Calculations on gaseous GaMePh (name: methyl(phenyl)gallium) with CCSD(T)//ωB97X-D3(BJ) (remark: not checked against measurements) yield a vertical ionisation energy (VIE) of 6.96 eV, an AIE of 5.88 eV, a vertical electron affinity EA_v of 0.88 eV, an AEA of 1.34 eV and an anion vertical electron detachment energy (VEDE) of 1.71 eV.
With r2SCAN+rVV10, we obtain for a surface Ru atom (bonded to 6 Al and 4 Ru, and to N of the adsorbate; 0.1 Å above the adsorbate-free surface's top heavy atom) beside intact adsorbed EtNH2 on RuAl(110) (clean surface) (θ = 1.00 nm⁻²) a shortest Ru–Al bond length of 2.58 angstrom, a longest Ru–Al bond length of 2.67 angstrom, a min. Ru-Ru bond distance of 2.97 angstrom, a longest Ru–Ru bond of 3.07 angstrom and a Ru–N bond length to the adsorbate of 2.23 angstrom.
With optB88-vdW//rev-vdW-DF2, we obtain for the dissociation of BH2N(C(CH3)(NCH3))(CH3)* into Me-amd* and BH2* on Ru(10-11) (Me-amd: N,N'-dimethylacetamidinate) (remark: the same calculation in rev-vdW-DF2 missed its lab check; a lower, chelated state may have been missed) an ETS − EIS, with the adsorbed reactant as initial state of 1.16 eV.
With r2SCAN ΔSCF on r2SCAN+rVV10 geometries, we obtain for a Cl atom (bonded to Sn; accepting 2 H bonds from O; one of 2 alike) of intact adsorbed SnCl2 on hydroxylated α-Al2O3(0001) surface with 15.3 bridging OH groups per nm² (θ = 0.73 nm⁻²) (remark: not checked against measurements) a Cl 2p3/2 XPS chemical shift referenced to the Cl atom bonded to Sn in the free SnCl2 molecule of -2.98 eV, an initial-state contribution to the Cl 2p3/2 core-level shift relative to Cl bonded to Sn in gas-phase SnCl2 of -2.02 eV and a final-state contribution to the Cl 2p3/2 core-level shift relative to Cl bonded to Sn in gas-phase SnCl2 of -0.96 eV.